Simulation summary

Compound; Space group; Theory; Volume [Å3/atom]
cubic RuZn6 intermetallic; Fm-3m; HSE06; 15.3
monoclinic ordered Zn0.4Hg0.6S0.2Te0.8; Cm; PBEsol; 30.1